First-principles data

Formula & System & Method & Remark & Result \\
\hline
vacancy-compensated Cd-doped ZrO$_2$ (monoclinic, P21/c) with 9.38% Cd on cation sites and 4.69% vacancies on O sites & stress-free, one quasi-random Zr29Cd3O61 cell & DFT-r2SCAN & - & one third of the trace of the static dielectric tensor at fixed strain 20.4; smallest principal static relative permittivity, strain-clamped 17.9; second-largest principal static permittivity at constant strain 21.0; highest principal static k value at fixed strain 22.4 \\
tetragonal (P42/nmc) ZrO2 with Sr on 9.38% of the cation sites and compensating vacancies on 4.69% of the O sites & stress-free, one quasi-random Zr29Sr3O61 cell & r2SCAN+rVV10 & this method missed its lab check; the tetragonal cell is distorted, and is tetragonal only on average; the cell is held, and may deform if free; nearer to cubic than to tetragonal & one third of the trace of the static dielectric tensor at fixed strain 30.9; smallest principal static relative permittivity, strain-clamped 26.5; second-largest principal static permittivity at constant strain 28.0; highest principal static k value at fixed strain 38.3 \\
Ce-doped tetragonal HfO$_2$ (P42/nmc) with 6.25% of the cation sites substituted & clamped to the polar phase's (111) plane at 0% biaxial strain, in its own lowest orientation, one quasi-random Hf30Ce2O64 cell & DFT (LDA) & the same calculation in r2SCAN+rVV10 missed its lab check; functionals disagree widely & one third of the trace of the static dielectric tensor at fixed strain 53.3; out-of-plane static dielectric constant (constant strain, fourfold axis ~55° from the surface normal) 55.2; smallest principal static relative permittivity, strain-clamped 19.7; second-largest principal static permittivity at constant strain 62.9; highest principal static k value at fixed strain 77.2 \\
rutile-phase TiO$_2$ with 1 substitutional Hf on the Ti sublattice per 8-formula-unit supercell & (001) film at -2% biaxial strain, space group C2/m, the ideal rutile cell's axes a ≤ b, single domain at 0 K and fixed strain & r2SCAN+rVV10 with PBEsol's Born charges and ε∞ & this method missed its lab check; undoped rutile TiO2 comes out much too soft & average total (electronic + ionic) dielectric constant 209; static ε$_r$ perpendicular to the film surface 291; static k-value in the a direction 169; static permittivity ε$_b$ 169; total (ionic + electronic) dielectric constant in the c direction 291 \\
Al/Nb-substituted SrHfO$_3$ in the perovskite structure (1 Hf-site Al and 1 Hf-site Nb per 8 f.u.) & lowest arrangement found, stress-free, space group P-1, pseudocubic axes a ≤ b ≤ c, single domain at 0 K and fixed strain & r2SCAN+rVV10 with PBEsol's Born charges and ε∞ & this method missed its lab check & average total (electronic + ionic) dielectric constant 35.7; static k-value in the a direction 33.6; static permittivity ε$_b$ 35.5; total (ionic + electronic) dielectric constant in the c direction 38.1 \\
tetragonal (P42/nmc) HfO2 with Al on 6.25% of the cation sites and compensating vacancies on 1.56% of the O sites & clamped to the polar phase's (111) plane at -1% biaxial strain, in its own lowest orientation, one quasi-random Hf30Al2O63 cell & DFT-r2SCAN & the same calculation in r2SCAN+rVV10 missed its lab check; the tetragonal cell is distorted, and is tetragonal only on average & one third of the trace of the static dielectric tensor at fixed strain 26.9; out-of-plane static dielectric constant (constant strain, fourfold axis ~55° from the surface normal) 28.0; smallest principal static relative permittivity, strain-clamped 19.8; second-largest principal static permittivity at constant strain 27.5; highest principal static k value at fixed strain 33.3 \\
Sr-doped ferroelectric HfO$_2$ (Pca21, 6.25% cation substitution, 3.12% of O sites vacant for charge compensation) with dopants filling adjacent (001) cation planes one after another & stress-free, Hf30Sr2O62 cell & r2SCAN+rVV10 & - & one third of the trace of the static dielectric tensor at fixed strain 22.3; low-frequency dielectric constant along [100], the long axis, at constant strain 19.9; static dielectric constant along b at fixed strain 22.3; ε$_{cc}$(0) at fixed strain, c being the polar axis 24.7 \\
polar orthorhombic (Pca21) Hf0.5Zr0.5O2 with Y on 6.25% of the cation sites and compensating vacancies on 1.56% of the O sites & (001) film at +1% biaxial strain, one quasi-random Hf15Zr15Y2O63 cell & DFT (LDA) & not checked against measurements & one third of the trace of the static dielectric tensor at fixed strain 23.6; ε$_⊥$ (static, normal to the film plane, fixed strain) 24.5; average ion-clamped dielectric constant ε$_∞$ 5.24; low-frequency dielectric constant along [100], the long axis, at constant strain 20.6; static dielectric constant along b at fixed strain 25.7; ε$_{cc}$(0) at fixed strain, c being the polar axis 24.5 \\